Simulation summary

Crystal	Case	Method	Remark	Isotropic ²⁹Si hyperfine coupling a [MHz]	Axial ²⁹Si hyperfine coupling b (A∥ = a + 2b) [MHz]
Si (silicon)	aluminum-cobalt pair (Al_Si–Co_i), charge 0, spin 1, about C3v symmetry, nucleus: Si with 4 Si at 2.35 to 2.36 Å, 4.58 Å from the atom with the most spin, mean of 3 alike	r2SCAN on HSE06 geometries	the isotropic part lacks core polarization	-4.51	-0.66